DFT results

| compound | space group | case | method | density of states N(E) averaged over approximately EF ± 0.2 eV [states/eV per atom] |
|---|---|---|---|---|
| intermetallic Al₃Ni₂ (101̄1) | R3̄m | d_slab = 9.5 Å | PBEsol | 0.581 |